First-principles data

* V3NiS6 [R-3]: DFT-r2SCAN V/N 17.0 Å^3/atom